formula	case	method	remark	total spin magnetization in charge state -1 [Bohr magnetons]	closest-neighbor bond length of the C atom, to O, charge state -1 [Å]	IAO charge of the C atom, charge state -1 [e]	Hirshfeld spin population of the most spin-polarized atom, C, charge state -1 [Bohr magnetons]
C_i near SiO2/4H-SiC on the polar (0001) and (0001̄) faces (model 3)	4.9 Å into the amorphous SiO2 from interface 1, the Si face, (0001), of 4H-SiC against SiO2, bonded to 1 O + 1 Si at charge +2, bonded to 1 O + 2 Si at charge -1	HSE06	one site in one model	1	1.321	-0.50	0.47